We ran Stillinger-Weber (force field) on Cd5S3SeTe (Imm2) and found that its lowest zone-center optical phonon frequency (negative if imaginary) is 54.12 cm⁻¹.
We ran PBEsol on Ta4NbC5 (I4/m) and found that its lowest zone-center optical phonon frequency (negative if imaginary) is 129.0 cm⁻¹.
We ran PBEsol on CaPdAuAg (I-4m2) and found that its lowest zone-center optical phonon frequency (negative if imaginary) is 99.92 cm⁻¹.
When RhCo2 (P4/nmm) is calculated with PBEsol, the lowest zone-center optical phonon frequency (negative if imaginary) is 112.1 cm⁻¹.
We ran MEAM (force field) on CrFe5Ni6 (C2/m) and found that its lowest zone-center optical phonon frequency (negative if imaginary) is 49.34 cm⁻¹.
When La3InSn3 (C2/m) is calculated with PBEsol, the lowest zone-center optical phonon frequency (negative if imaginary) is 28.30 cm⁻¹.
We ran MACE-MPA-0 (machine-learned potential) on TiTaAlN (P-6m2) and found that its lowest zone-center optical phonon frequency (negative if imaginary) is 69.98 cm⁻¹.
We ran PBEsol on Ti3VCo4 (P4/mmm) and found that its lowest zone-center optical phonon frequency (negative if imaginary) is 88.15 cm⁻¹.
We ran PBEsol on Ti2Cu3Al (P63/mmc) and found that its lowest zone-center optical phonon frequency (negative if imaginary) is 100.7 cm⁻¹.
When CaAg2Ga2 (P4/nmm) is calculated with SevenNet-0 (machine-learned potential), the lowest zone-center optical phonon frequency (negative if imaginary) is 27.47 cm⁻¹.
We ran PBEsol on Mn4AuC2As (P-6m2) and found that its lowest zone-center optical phonon frequency (negative if imaginary) is 73.63 cm⁻¹.
We ran PBEsol on Hf2Zr3Rh3 (Immm) and found that its lowest zone-center optical phonon frequency (negative if imaginary) is 70.80 cm⁻¹.
When Cd4FeOSe4 (I-4) is calculated with CHGNet 0.3.0 (machine-learned potential), the lowest zone-center optical phonon frequency (negative if imaginary) is 38.60 cm⁻¹.
We ran SevenNet-0 (machine-learned potential) on LaNi2In (R-3m) and found that its lowest zone-center optical phonon frequency (negative if imaginary) is 67.67 cm⁻¹.
When Bi2Ti2O7 (C2/m) is calculated with SevenNet-0 (machine-learned potential), the lowest zone-center optical phonon frequency (negative if imaginary) is 67.44 cm⁻¹.
When Pt2GeSi (Pmma) is calculated with SevenNet-l3i5 (machine-learned potential), the lowest zone-center optical phonon frequency (negative if imaginary) is -45.85 cm⁻¹.
When Ta3W3Mo (R3m) is calculated with MACE-MPA-0 (machine-learned potential), the lowest zone-center optical phonon frequency (negative if imaginary) is 120.5 cm⁻¹.
When MnPd3Ga2 (P4/mmm) is calculated with PET-OMat-S (machine-learned potential), the lowest zone-center optical phonon frequency (negative if imaginary) is 56.82 cm⁻¹.
We ran PET-OMat-S (machine-learned potential) on Mg3Sc3Pd2Au (P-62m) and found that its lowest zone-center optical phonon frequency (negative if imaginary) is 77.65 cm⁻¹.
We ran r2SCAN on GdCuIn (P-62m) (remark: doubtful: it relaxed to a cell whose proportions differ from the given one's by over 8%) and found that its lowest zone-center optical phonon frequency (negative if imaginary) is 82.00 cm⁻¹.
When Hf2CBi (P63/mmc) is calculated with SevenNet-0 (machine-learned potential), the lowest zone-center optical phonon frequency (negative if imaginary) is 30.44 cm⁻¹.
When CuMoO4 (Cmcm) is calculated with PBEsol, the lowest zone-center optical phonon frequency (negative if imaginary) is 62.92 cm⁻¹.
We ran PET-OMAD-S+D3(BJ) (machine-learned potential) on ScBi2SbTe6 (Pm) and found that its lowest zone-center optical phonon frequency (negative if imaginary) is 45.63 cm⁻¹.
When Hf2NbWC4 (C2/m) is calculated with MACE-MPA-0 (machine-learned potential), the lowest zone-center optical phonon frequency (negative if imaginary) is 60.22 cm⁻¹.
When MnRhP (Pnma) is calculated with PBEsol, the lowest zone-center optical phonon frequency (negative if imaginary) is 102.3 cm⁻¹.
We ran PBEsol on CaPdNiP2 (I-4m2) and found that its lowest zone-center optical phonon frequency (negative if imaginary) is 113.3 cm⁻¹.
When Sc3PdNi2 (P4/mmm) is calculated with PET-OMat-S (machine-learned potential), the lowest zone-center optical phonon frequency (negative if imaginary) is 80.70 cm⁻¹.
When Pt4AgZn5 (P4/mmm) is calculated with PBEsol, the lowest zone-center optical phonon frequency (negative if imaginary) is 38.36 cm⁻¹.
We ran PBEsol on TiCrAlC (P-6m2) and found that its lowest zone-center optical phonon frequency (negative if imaginary) is 100.9 cm⁻¹.
When TaV2W3 (P4/mmm) is calculated with SevenNet-l3i5 (machine-learned potential), the lowest zone-center optical phonon frequency (negative if imaginary) is 69.01 cm⁻¹.
When Ti2NbAl5 (I4/mmm) is calculated with PBEsol, the lowest zone-center optical phonon frequency (negative if imaginary) is 154.8 cm⁻¹.
We ran EAM (force field) on PdAu4Ag3 (I4/mmm) and found that its lowest zone-center optical phonon frequency (negative if imaginary) is 59.74 cm⁻¹.